r2SCAN run on tetragonal strontium calcium titanium oxide Sr2CaTi3O9 (P4/mmm) finished: calculated density = 4.74 g/cm^3, energy relative to competing phases = 23 meV atom⁻¹, E_coh = 6.44 eV atom⁻¹